## non-crystalline SrTiO3, reaction Sr-O + H2O → Sr-OH + H-O of one molecule with one Sr-O bond, at one 2.59 Å bond picked as typical, with the attacked Sr bonded to 7 O, and the leaving O to 1 Ti and 3 Sr at angles of 89°, 97° and 110° to the bond, in the product
r2SCAN+rVV10 results
remark: a learned potential made the glass; other bonds change too; the attacked bond doesn't fully break
distance of the departing oxygen atom from the attacked strontium atom: 2.91 Å
separation between the Sr under attack and the incoming molecule's O: 2.80 Å
distance d(O–H) between the molecule's O and the H being transferred: 1.58 Å
O···H distance (leaving atom to transferred atom): 1.02 Å